Calculations on CoAu (110) in P4/mmm (9.8 Å film) with DFT-PBE yield a net magnetization of 0.92 μ_B/atom.

Calculations on LiMgH3 in R3c with DFT-PBE yield a lattice parameter a of 4.957 Å and a lattice parameter c of 13.32 Å.

Calculations on cubic K2SiF6 with SevenNet-l3i5 (machine-learned potential) yield a maximum phonon frequency at Γ (simulation cell) of 704.8 cm^-1.

Calculations on the (100) surface of InGa2PAs2 in Imm2 (4.0 Å film) with DFT-PBE yield a computed minimum direct band gap of 1.487 eV.

With DFT-PBEsol, we obtain for a two-dimensional crystal of ZrSeTe (under -2% of biaxial strain in its plane) a WF of 4.98 eV.

With DFT (LDA), we obtain for YAlO3 (11-20) in R-3c (10.5 Å film) (remark: doubtful: it includes the strain energy of another functional's geometry) a specific surface energy of 1.83 J/m2.

Calculations on a two-dimensional crystal of SnSSe in P3m1 (1 layer) with HSE06@PBE (remark: doubtful) yield an electron affinity of 4.85 eV.

Calculations on a (10-10) film of MnBi (about 11 Å thick, with As for the outermost Bi) with DFT-r2SCAN yield a WF of 4.58 eV.